DFT results

With DFT-r2SCAN, we obtain for a Ga atom (bonded to 4 O at 1.83 to 1.86 Å) in underdense amorphous InGaZnO4 of density 5.53 g/cm³ (pristine, quenched model 3) (remark: such values missed their lab check; a learned potential made the glass) a ⁷¹Ga quadrupolar coupling constant C_Q of 16.3 MHz and an electric-field-gradient (EFG) asymmetry η of 0.65.
Calculations on a Ga atom (bonded to 5 O; 3.49 Å from the defect) at an O vacancy holding one H (charge -1; as H on metal; the missing O was bonded to 3 Ga; nearest metals Ga at 1.6 Å, Ga at 1.6 Å, Ga at 2.1 Å, Ga at 3.3 Å and Ga at 3.4 Å) in Ga2O3 with an amorphous structure with HSE06 on r2SCAN geometries (remark: such values missed their lab check; a learned potential made the glass; metals trap two of the electrons, and in HSE06 such forms are almost never as stable as charge +1) yield a ⁷¹Ga quadrupolar coupling constant C_Q of 10.2 MHz.
With HSE06 on r2SCAN geometries, we obtain for a Ga atom (bonded to 4 O; 3.12 Å from the defect) at an O vacancy holding two H (charge 0; as two H on metals; the missing O was bonded to 2 In and 1 Ga; nearest metals Ga at 1.9 Å, In at 2.1 Å, In at 2.2 Å, Ga at 3.6 Å and In at 3.7 Å) in amorphous In-Ga oxide (In:Ga = 1:1) (remark: such values missed their lab check; a learned potential made the glass) a ⁷¹Ga quadrupolar coupling constant C_Q of -6.1 MHz.